When C on F's site in α-AlF3 in R-3c is calculated with DD-RSH-CAM, the distance from the C atom to its nearest neighbour, F (charge +5) is 1.27 Å and the displacement of the C atom from the lattice site (charge +5) is 1.20 Å.